## Pb-doped Σ9 (114)[1-10] symmetric tilt grain boundary in bcc Mo, segregation site: most compressed Mo, boundary area per solute atom = 0.84 nm²
r²SCAN results
remark: this method missed its lab check
segregation energy from a substitutional site in bulk Mo (negative if bound): -0.54 eV

## Ni_3/θ-TaN(0001) with 1 ML NH occupying the next N sites, unreacted with the surface
RPBE results
remark: the same calculation in r2SCAN+rVV10 missed its lab check; rests on an intact structure that is metastable against reacting with the surface; an idealized termination
energy of the heaped or upright form less the flat-lying form: 0.95 eV

## solid C2F6Te2 (SMILES FC(F)(F)[Te][Te]C(F)(F)F), crystalline molecular solid, P21/c symmetry, primitive-cell Z = 4
rev-vdW-DF2 results
remark: this method missed its lab check on differences between like compounds
change in zero-point energy on sublimation: -1.2 kJ/mol

## interstitial carbon close to the interface of Al2O3 with the (0001) face of 4H-SiC, Al2O3/4H-SiC(000-1) C-face interface 2, 0.6 Å into the amorphous Al2O3, neighbours 1 C, 1 O at q = +2 and 1 Al, 1 C, 1 O at q = -4
HSE06 results
remark: one site in one model
net spin moment (charge state +2): 0.00 μB
length of the C atom's shortest bond, to O (charge state +2): 1.154 Å
intrinsic atomic orbital (IAO) charge of the C atom (charge state +2): 0.52 e

## alpha-germanium, Ga_Ge-C_Ge pair, at the measured lattice, charge -1, atom: Ge with 1 C at 2.07 Å and 3 Ge at 2.49 to 2.51 Å, 2.1 Å from the defect
PBEsol ΔSCF on r2SCAN geometries results
remark: such values missed their lab check; one k-point can split like atoms by about 0.3 eV
core-level Ge 2p binding-energy shift (relative to the perfect crystal): 0.11 eV

## substitutional chlorine impurity (Cl_O) in an amorphous oxide of Ga and Zn in the atomic ratio 1:5, first shell of the O site before the defect is introduced: Ga at 1.82 Å, Zn at 1.94, 2.07 and 2.11 Å
DD-PBE0 results
remark: a learned potential made the glass; not checked against measurements; one site in one model
Fermi level, counted upwards from the conduction band minimum, at which the ion takes two electrons and parts into a neutral O vacancy and a distant ion (charge +1): -0.74 eV

## a-InGaZnO (In:Ga:Zn = 1:3:2), O atom (bonded to 1 In and 3 Zn; 3.20 Å from the defect) at an O vacancy with one H 3.9 Å away (charge -1; as H on metal; the missing O was bonded to 1 Ga and 3 Zn; the metals nearest to the vacant site are Ga at 1.6 Å, Zn at 1.6 Å, Ga at 2.0 Å, Ga at 3.2 Å and Ga at 3.3 Å)
HSE06 on r2SCAN geometries results
remark: such values missed their lab check; a learned potential made the glass; it may ionize in a larger cell; metals trap two of the electrons, and in HSE06 such forms are almost never as stable as charge +1
quadrupole coupling C_Q of ¹⁷O: -2.01 MHz

## heavily phosphorus-doped In2O3 (Ia-3) with 6.25% indium-site substitution (1.9×10²¹ cm⁻³), periodic neutral impurity centers of point group 2, first coordination shell of 6 O, pristine r2SCAN lattice vectors, non-SOC calculation
r²SCAN results
remark: not checked against measurements; the host is distorted throughout the cell
Fermi level above the conduction band edge (undoped host with as many electrons in jellium): 2.331 eV

## ruthenium metal in Fm-3m, cubic, one-dimensional strain normal to (111), laterally clamped
r²SCAN results
remark: run without spin, though a magnetic state lies lower at the highest stress; past the first instability in r2SCAN
volume change (at 6% tensile strain): 6.0 %
volume change (at 9% tensile strain): 9.0 %
volume change (at 12% tensile strain): 12.0 %
volume change (at 15% tensile strain): 15.0 %
volume change (at 18% tensile strain): 18.0 %
volume change (at 21% tensile strain): 21.0 %

## 4H-carborundum, F_C-C_Si pair, 4H polytype, charge 0, spin 1/2, on the hexagonal site of Si and the quasi-cubic site of C, about Cs symmetry, nucleus: Si with 4 C at 1.87 to 2.00 Å, 3.22 Å from the atom with the most spin
HSE06 results
remark: the isotropic part lacks core polarization
isotropic ²⁹Si hyperfine coupling a: -73.4 MHz
axial ²⁹Si hyperfine coupling b (A∥ = a + 2b): -7.39 MHz

## ordered Hf0.5Zr0.5O2 in Pc, monoclinic, Ga_Hf-C_O pair, alloy with ordered site occupancies, energetically preferred defect structure taken separately for each charge
HSE06 results
remark: its two charges lie on unlike sites or axes; not checked against measurements
transition level above valence band (+3/+1): 3.05 eV
pressure coefficient of the transition level's height above the valence band (+3/+1): -14 meV/GPa
pressure coefficient of the transition level's depth below the conduction band (+3/+1): 25 meV/GPa

## tantalum disilicide in P6222, hexagonal, Os dissolved, Δμi ≤ 0 and vacancy E_f ≥ 0 as the only bounds on the rich limits, no limits from other compounds
optB86b-vdW on r2SCAN geometries results
remark: the same calculation in r2SCAN missed its lab check; this route is in doubt
equilibrium activation energy of diffusion by Ta vacancies, from its most stable site (Ta-rich): 8.49 eV
equilibrium activation energy of diffusion by Ta vacancies, from its most stable site (Si-rich): 7.07 eV

## bare W(100), one impact of a neutral 25 eV He atom, incident along the normal, on a line that passes 0.93 Å from W at the top and 1.44 Å from W 1.5 Å below the top, slab at 0 K
r²SCAN results
remark: not checked against measurements; one trajectory, not a mean
lasting energy change (of the relaxed slab holding the He and whatever left it, at rest, over the untouched slab and the free projectile): 6.24 eV

## vacant oxygen site near the boundary between the Al2O3 overlayer and indium-terminated InP(001), 0.1 Å into the amorphous Al2O3 from interface 1, the upper cation-terminated (001) face of InP against Al2O3, at a site bonded to 1 Al + 2 In
HSE06 results
remark: one site in one model; includes a wider rearrangement of the stack; a charge may be bound only by the small cell; this method missed its lab check
effective correlation energy U (charge -1): 0.35 eV

## monolayer WS2 under 3% of biaxial tension
HSE06+D3(BJ)//r2SCAN+rVV10 results
remark: a thin slab's edges, which may be those of its other face
valence band maximum relative to the vacuum level: -5.95 eV
conduction band minimum relative to the vacuum level: -4.36 eV

## Cu at the Ir(111)/N-terminated wurtzite AlN(000-1) coincidence interface, 1 solute per 0.77 nm², 4:3 surface unit cell match, twist angle 30°, AlN strain 1% and 1%
r²SCAN results
remark: this method missed its lab check; an idealized interface, with no sites tried inside the AlN; the fracture surfaces are metastable; includes a transfer of charge that parted faces wouldn't have
Rice-Wang change in the work of separation per solute atom (negative if embrittling) (solute on the AlN fracture surface): 0.14 eV
change in the work of separation per area (solute on the AlN fracture surface): 0.03 J/m²

## iron on the gallium site near the Al2O3/GaN(0001) interface, 3.4 Å from the Al2O3/Ga-face GaN(0001) interface (interface 1), on the GaN side
HISS results
remark: one site in one model; one charge is only metastable
transition level above valence band of GaN (+1/0): -0.08 eV

## ordered Mg0.25Zn0.75Se in P-43m, cubic, Sb_Zn defect, ordered alloy
HSE06 results
zero phonon line (hole capture at charge 0): 1.96 eV
relaxation energy (hole capture at charge 0): 0.79 eV
mean phonon energy (hole capture at charge 0): 15 meV
lower bound on the Huang Rhys factor (hole capture at charge 0): 51.5
classical barrier to nonradiative capture (hole capture at charge 0): 0.44 eV
emission peak if radiative (hole capture at charge 0): 1.17 eV

## rock salt AlN with Mg on 25% of the cation sites and W on 8.33% of the cation sites, stress-free, one quasi-random Al32Mg12W4N48 cell
HSE06 on r2SCAN+rVV10 geometries results
remark: the same calculation in r2SCAN+rVV10 missed its lab check
energy relative to the wurtzite phase: 71.5 meV per formula unit

## reaction AlH(N(CH3)2)2* → AlH(N(CH3)2)* + N(CH3)2* on Al/Cu-terminated θ-CuAl2(101)
rev-vdW-DF2 results
remark: this method missed its lab check
activation barrier from the adsorbed reactant: 0.56 eV
energy of the transition state relative to the gas-phase reactant: -1.78 eV

## monoclinic hafnium dioxide, Nb_Hf-Lu_Hf pair, charge -1, spin 1/2, about C1 symmetry, nucleus: Nb with 7 O at 2.00 to 2.27 Å, part of the defect and with the most spin
r2SCAN on HSE06 geometries results
net spin on the atom (in its Voronoi cell): 0.742 electrons

## amorphous InGaZnO4 (cooled at 270 K/ps), O atom (of those within 4 Å) whose 1s level changes most at an O vacancy holding one H (charge -1; with two electrons trapped on metals)
r2SCAN ΔSCF results
remark: not checked against measurements; a learned potential made the glass; most sites may ionize in a larger cell; some sites aren't minima in HSE06; some sites include a lasting rearrangement of the glass; most sites are probably less stable than at charge +1
scatter (1σ) of the core-level O 1s binding-energy shift (over 26 sites): 0.55 eV

## HfB2 in P6/mmm, K on Hf's site, rich limits set by the pure elements or spontaneous vacancies, ignoring other compounds
optB86b-vdW on r2SCAN geometries results
remark: not checked against measurements; may not be converged with the cell's size
solution energy (Hf-rich, K from bulk K): 6.90 eV
solution energy (B-rich, K from bulk K): 3.77 eV

## gaseous ethanethiol (EtSH), S atom (bonded to H and C), one molecule in free space
all-electron r2SCAN ΔSCF on r2SCAN+rVV10 geometries results
core-level S 2p3/2 binding-energy shift (relative to S bonded to 2 H in gaseous H2S): -1.02 eV